Computed values

Zr2CoRu (Fm-3m) by DFT-r2SCAN → volume 17 Å³/atom
GeRuO4 (Cmmm), (100) facet by DFT-r2SCAN → surface energy 1.2 J/m2
GaTaN2 (R3m), (01-15) facet by DFT-r2SCAN (remark: may be polar) → surface energy 1.1 J/m2
Ti12NiAl6Si17 (Amm2) by DFT-PBEsol → shear modulus 100 GPa, Young's modulus 241 GPa
Y2Bi2O (C2/m), (20-1) facet by DFT-r2SCAN (remark: on (20−1), next to Bi and Y) → barrier to splitting adsorbed H2 in r2SCAN 0.83 eV, barrier to splitting gaseous H2 in r2SCAN 0.74 eV, energy of H2's fragments side by side in r2SCAN 0.60 eV, transition-state energy for splitting H2 in r2SCAN 0.74 eV
RbTa3O7(O2) (C2/m) by DFT-HSE06 → volume 15 Å³/atom
AgBi2Te4 (R-3m), (0001) surface by r²SCAN+rVV10 → surface energy 0.2 J/m2
RaPb2TeSe2 (P-3m1) by DFT-r2SCAN → electronic permittivity by r2SCAN 10.43
CrTi2N3 (I4/mmm), (001) facet by DFT-r2SCAN → work function 2.8 eV
Sr3LaSc8O16 (Pm), (001) facet by DFT-r2SCAN → surface energy 1.2 J/m2
YSc(BO3)2 (R-3) by DFT-r2SCAN → bulk modulus 161 GPa
Al4RhF15 (R-3), (11-20) facet by DFT-r2SCAN → ionization energy 8.7 eV
Sr4Ga2HfWO12 (P4/m), (111) facet by DFT-r2SCAN → surface energy 1.4 J/m2
LiCuSc2Se4 (Pm), (101) facet by r²SCAN+rVV10 → surface energy 0.5 J/m2
Pb4ZrTi3O12 (I4mm) by r²SCANh → formation energy -2.6 eV/atom
ScTaMnCo3 (R3m) by DFT-r2SCAN → density 9.36 g/cm³, energy above competing phases 134 meV/atom, cohesive energy 5.03 eV/atom, states at Fermi level 0.68 per eV per atom
Ni2Tl2Ga (P-3m1) by DFT-r2SCAN → bulk modulus 29 GPa
Cs3CaH5 (Immm) by r²SCAN+rVV10 → formation energy -0.4 eV/atom
LiAgF6 (R-3) by DFT-HSE06 → theoretical least direct gap 3.36 eV, theoretical band gap with spin-orbit coupling 3.36 eV
Na2Zr9O6N6 (C2/m) by DFT-r2SCAN → density 5.91 g/cm³, energy above competing phases 68 meV/atom, cohesive energy 6.73 eV/atom, states at Fermi level 0.32 per eV per atom
LaRuH5 (Immm) by DFT-r2SCAN → volume 10 Å³/atom
calcite CaCO3, (10-17) facet by DFT-r2SCAN → surface energy 0.7 J/m2; vs measured: CaCO3 (R-3c): surface energy = 0.23 J/m² (single crystal, 298 K)
V3Ni10Si (C2/m), (11-2) facet by DFT-r2SCAN → work function 5.0 eV
NiPt2Te3 (C2/m) by DFT-r2SCAN → volume 23 Å³/atom
LiSiB6 (R-3m) by DFT-r2SCAN → density 2.39 g/cm³, energy above competing phases 110 meV/atom, cohesive energy 5.52 eV/atom
LaPdGe2 (Cmcm) by DFT-r2SCAN → formation energy -0.9 eV/atom
NaMgMoO4(OH) (Pnma) by DFT-HSE06 → theoretical band gap 5.5 eV
Ca4Sc7HfZr4AsS23 (P1) by DFT-r2SCAN → electronic permittivity by r2SCAN 6.56
monoclinic Y2O3 by DFT-r2SCAN → static dielectric constant 21; vs measured: Y2O3 (Ia-3): static permittivity = 15 (approximate value)
Ru2TiAl (Pmma) by DFT-r2SCAN → bulk modulus 225 GPa
Ca3Ag8PtV16O48 (P4) by r²SCANh → formation energy -2.2 eV/atom
SrCa(O2)(OH)2 (P21/m) by DFT-r2SCAN → net magnetic moment 0.0 μB/atom